Simulation summary

According to RPBE on r²SCAN geometries, an extra Si atom in amorphous W4N (relaxed from the largest voids, mean over sites) (remark: not checked against measurements; a learned potential made the glass) has an E_sol (ref. bulk Si) of 0.42 eV.
According to r²SCAN+rVV10, the reaction Ru(dmbd)(CO)3 → Ru(CO)3* + dmbd* (Ru(dmbd)(CO)3 = tricarbonyl(2,3-dimethylbutadiene)ruthenium) at a full inhibitor layer of trimethoxy(propyl)silane (bound by Si(nPr)(OMe)3 → SiC5H13O2* + CH3O*; 1.7 per nm²), less one molecule per cell, on clean (100) surface of TiN (supercell area of 1.78 nm²) (remark: an unconfirmed saddle) has a TS Ru–C distance (reacting, shortest of 4) of 2.24 angstrom, a longest of 4 reacting Ru–C distances in the TS geometry of 3.56 angstrom, a reacting Ru···N separation at the transition state of 2.44 angstrom and a reacting C···Ti separation at the transition state of 3.04 angstrom.
According to transition-state theory on HSE06-D3(BJ)//r²SCAN+rVV10, the reaction O-H* + MoCl5 → O-MoCl4* + HCl on amorphous SiO2 with 4.1 OH/nm² (cell footprint 1.45 nm², gas pressure set to 10 Pa) (remark: r2SCAN+rVV10 missed its lab check on sticking probabilities; a lower path may exist; one patch of a glass that a learned potential made; the slab has a lower form) has a log10 of the site-normalized net reaction rate in s⁻¹ at 150 °C, with competing channels neglected of 4.2, a log10 of the site-normalized net reaction rate in s⁻¹ at 250 °C, with competing channels neglected of 3.8, a log10 of the site-normalized net reaction rate in s⁻¹ at 350 °C, with competing channels neglected of 3.3 and a log10 of the site-normalized net reaction rate in s⁻¹ at 450 °C, with competing channels neglected of 2.8.
At the ωB97M-V/C-PCM//B3LYP-D4 level, the aqueous cleavage of the Si-Sn bond of SiF3-SnH3 (a cluster model of SiGeSn) by HF (3 further explicit waters, etchant at 1 mol/L, associative path) (remark: this method missed its lab check) shows a Gibbs energy ΔG of the post-reactive complex relative to the reactants at infinite separation (25 °C) of -65.8 kJ mol⁻¹.